First-principles data

[r²SCAN] BaSrZr2O6 in Cmmm, #65: shear modulus G = 95.7 GPa, elastic modulus = 239 GPa, negative ratio of transverse to axial strain = 0.25, mass per unit volume = 5.78 g/cm³, bulk modulus of elasticity = 156 GPa, elastic anisotropy (universal index) = 0.09
[r²SCAN+rVV10] C4H14F5N2Sc in Ibam, #72: shear modulus G = 14.2 GPa, elastic modulus = 37.4 GPa, negative ratio of transverse to axial strain = 0.32, mass per unit volume = 1.81 g/cm³, bulk modulus of elasticity = 30.3 GPa, elastic anisotropy (universal index) = 1.6